Simulation summary

## free-standing (111) slab of monoclinic (P21/c) Hf0.5Zr0.5O2 with 6 cation layers, Hf and Zr in alternate planes, bare, doped with 1 Ti for Hf per 49 Å² cell, dopants in the second cation layer
r²SCAN+rVV10 results
remark: not checked against measurements
E_sol (from rutile TiO2, releasing m-HfO2): 0.156 eV per Ti
dopant-induced shift in the vacuum-level step ΔE_vac (dopant side minus far side): 0.13 eV